Formula  Space group  System  Theory  Result
In2TeS  P-6m2  -  r²SCAN+rVV10  calculated E_g 0.32 eV
monoclinic Co2PtNb4Se12(40-1) surface  C2/m, no. 12  spin polarization neglected  r²SCAN+rVV10  vacuum work function 5.29 eV